Q: What does PBEsol on HSE06 geometries give for Mo on Si's site in diamond cubic Si in Fd-3m (charge 0, spin 1, about Td symmetry, nucleus: Si with 3 Si at 2.35 Å and 1 Mo at 2.45 Å, 2.45 Å from the atom with the most spin, mean of 4 alike) (remark: the isotropic part lacks core polarization)?
A: The A_iso(²⁹Si) is 25.6 MHz and the ²⁹Si anisotropic hyperfine parameter b (with A∥ = a + 2b) is 0.90 MHz.